Calculated properties

| Crystal | Symmetry | Case | Theory | Remark | Shortest I-Ni distance [Å] | Distance of I from the nearest vacated Ni site [Å] |
|---|---|---|---|---|---|---|
| trinickel aluminide | Pm3̄m, No. 221 | interstitial iodine, another low site, I takes a site of Al and pushes that atom out, I next to 11 Ni, one Al atom moved from its own site to a site of Ni, host Ni displaced off the lattice sites, 0.32 Å from the nearest ideal Al site | r2SCAN meta-GGA | run without spin, though r2SCAN would give the crystal moments | 2.28 | 2.8 |